DFT results

r²SCAN gives tau-MnAl (P4/mmm) a shortest Mn–Al bond length of 2.66 Å.